| Crystal | Symmetry | Theory | Theoretical VBM–CBM gap [eV] |
|---|---|---|---|
| Sc3Ru4In | C2/m | r²SCAN | 0.00 |